r2SCAN+rVV10 gives monoclinic (P21/c) HfO2 with Y on 6.25% of the cation sites and V on 6.25% of the cation sites (stress-free, one quasi-random Hf28Y2V2O64 cell) an effective coordination number of Y of 6.6, an average bond length of Y of 2.247 angstrom, an effective coordination number of Hf of 6.6, an average bond length of Hf of 2.120 angstrom, an effective coordination number of V of 4.4 and an average bond length of V of 1.828 angstrom.